Computed values

[r2SCAN+rVV10] AgIn2Te3At (space group Cm): ΔE(VB1–VB2) = 0.17 eV
[DFT-r2SCAN] trigonal Sr₃Zn₂In₂Ge₄ (space group P3̄m1): formation energy per atom = -0.53 eV/atom
[r2SCAN+U] MgZn4Co6O16 (space group Cm): electron effective mass along [010] = 1.7 m₀, me* along a = 1.8 m₀
[r2SCAN+U] BiZnCrO5 (space group P21/c): effective density of states for holes at T = 300 K = 3.7e+20 per cm³, energy offset ΔE to the next same-spin valence band = 0.00 eV, separation of the valence-band edges of the two spin channels = 1.52 eV
[DFT-r2SCAN] rhombohedral Rb₈Tl₁₁ (space group R3̄c): mean atomic volume = 43.5 A^3/atom
[DFT-r2SCAN] monoclinic HfCrSb₄ (space group Cm): Hf 5d partial density of states at the Fermi level per eV per Hf atom = 0.63, Cr 3d partial density of states at the Fermi level per eV per Cr atom = 0.58, Sb 5s partial density of states at the Fermi level per eV per Sb atom = 0.027, Sb 5p partial density of states at the Fermi level per eV per Sb atom = 0.36
[DFT-r2SCAN] triclinic Li₉CrN₅ (space group P1̄): mean atomic volume = 9.0 A^3/atom
[DFT-r2SCAN] orthorhombic ZrNbB₃ (space group Cmcm): per-atom electron population of the occupied Zr(4d) states = 3.0, occupied Zr 4d band center relative to the Fermi level = -3.75 eV, per-atom electron population of the occupied Nb(4d) states = 4.1, occupied Nb 4d band center relative to the Fermi level = -2.97 eV, per-atom electron population of the occupied B(2p) states = 2.5, occupied B 2p band center relative to the Fermi level = -4.55 eV
[r2SCAN+U] monoclinic Co₃Mn₅O₁₆ (space group Cm): NN Co–O separation = 1.84 Å, NN Mn–O separation = 1.86 Å
[DFT-r2SCAN] AgVS2 (space group P-6m2) (remark: With all its spins parallel, the crystal lies 26 meV per spin above this order in r2SCAN, which is far less than in the model. So its spins don't follow the model, and none of these values can be relied on): average spin moment per V atom including induced moments = 0.60 μ_B
[r2SCAN+rVV10] tetragonal YAuBi₂ (space group I4/mmm): bandwidth of hyperbolic dispersion = 0.00 eV, mean ε2 over 800–2500 nm (interband only, no Drude term) = 39
[DFT-r2SCAN] rhombohedral Zr₂WAl₃ (space group R3̄m): σ_abs/V for a small spherical nanoparticle in water at λ = 400–700 nm = 14 μm²/μm³, σ_abs/V for a small spherical nanoparticle in water at λ = 700–1350 nm = 5.4 μm²/μm³
[DFT-r2SCAN] monoclinic Y₂Ti₄Co₃N₃ (space group C2/c): resistivity–mean free path product along the worst axis = 37.5 ×10⁻¹⁶ Ω m²
[r2SCAN+rVV10] rhombohedral La₈GeSe₄S₃ (space group R3̄m): average QTAIM atomic volume of La = 23.2 Å^3, average QTAIM atomic volume of Ge = 34.3 Å^3, average QTAIM atomic volume of Se = 33.1 Å^3, average QTAIM atomic volume of S = 28.7 Å^3
[DFT-r2SCAN] orthorhombic Y₂Fe₂Al (space group Immm): total magnetic moment per atom = 0.00 μB per atom
[DFT-HSE06] monoclinic LaCu₂F₆ (space group C2/m): computed bandgap Eg for a single spin orientation = 5.32 eV
[r2SCAN+rVV10] monoclinic K₆Si₂OS₆ (space group P2₁/c): ΔE(VB1–VB2) = 0.00 eV
[DFT-r2SCAN] orthorhombic Pd₃AuSn (space group Cmcm): main component Vzz of the EFG tensor at Sn = -10.4 ×10²¹ V/m², Sn quadrupolar asymmetry parameter ηQ = 0.61
[r2SCAN+rVV10] monoclinic Na₂La₂PaSe₆ (space group C2/m): per-atom electron population of the occupied La(5d) states = 1.7, per-atom electron population of the occupied La(4f) states = 0.2, lanthanum 4f band centre (filled states only, valence band top at zero) = -2.36 eV, per-atom electron population of the occupied Pa(6d) states = 2.4, per-atom electron population of the occupied Pa(5f) states = 1.8, protactinium 5f band centre (filled states only, valence band top at zero) = -1.03 eV
[DFT-r2SCAN] tetragonal CaScAu₂ (space group P4/mmm): ⟨q_Bader⟩(Ca) = 1.38 e, ⟨q_Bader⟩(Sc) = 1.66 e, ⟨q_Bader⟩(Au) = -1.52 e
[r2SCAN+U] orthorhombic LiNiIrO₄ (space group Imma): formation energy per atom = -1.32 eV/atom
[r2SCAN+rVV10] monoclinic CsAgZrSe₂S (space group P2₁/m): magnitude of CQ(S) = 9.96 MHz, max. NQR freq. (S) = 5.49 MHz
[r2SCAN+rVV10] La4AsP2O (space group Cmcm): per-atom electron population of the occupied As(4p) states = 3.9, occupied As 4p band center relative to the Fermi level = -2.20 eV, per-atom electron population of the occupied P(3p) states = 3.8, occupied P 3p band center relative to the Fermi level = -2.51 eV, per-atom electron population of the occupied O(2p) states = 4.7, occupied O 2p band center relative to the Fermi level = -4.72 eV
[r2SCAN+rVV10] rhombohedral tetraarsenic triselenide (space group R3̄m): shear modulus = 25.0 GPa, Young's modulus of elasticity = 61.7 GPa, Poisson's coefficient ν = 0.24, volumetric mass density = 5.55 g/cc, bulk modulus B = 27.2 GPa, elastic anisotropy index Aᵁ = 4.1
[r2SCAN+rVV10] tetragonal Rb₂RuBr₂Cl₄ (space group I4/mmm): hole effective mass in the ab plane = 4.3 m₀, effective mass of holes in the c direction = 3.2 m₀
[r2SCAN+rVV10] triclinic NbSe₂ICl (space group P1̄): valence-band density-of-states effective mass = 5.4 m₀, effective density of states for holes at T = 300 K = 3.2e+20 per cm³, ΔE(VB1–VB2) = 0.51 eV
[DFT-r2SCAN] tetragonal Pd₁₄ZnBi (space group P4/mmm): per-atom electron population of the occupied Bi(6p) states = 2.9, occupied Bi 6p band center relative to the Fermi level = -4.77 eV
[DFT-r2SCAN] orthorhombic strontium peroxide (space group Pnma): effective mass of holes in the c direction = 1.3 m₀, mh* (∥ a) = 1.3 m₀, mh* along b = 3.4 m₀
[r2SCAN+rVV10] tetragonal Cs₂LiAuCl₆ (space group I4/mmm): CBM effective mass = 3.90 m₀
[r2SCAN+U+rVV10 shifted to the HSE06 gap] rhombohedral Rb₂KVI₆ (space group R3̄): computed absorption onset energy minus bandgap = 0.05 eV, absorption threshold for vertical transitions at α = 10 μm⁻¹ = 3.29 eV, linear absorption coefficient (direct transitions, 589 nm) = 2.9 per μm, photovoltaic efficiency limit of a 0.5 μm film from direct optical transitions = 20.7 %
[DFT-r2SCAN] orthorhombic Zr₂CuN (space group Cmcm): mean atomic volume = 14.9 A^3/atom
[DFT-r2SCAN] orthorhombic HoCo₂In (space group Pmma) (remark: 4f moments left out): d ln M/d ln V = 0.53, bulk modulus B = 99.0 GPa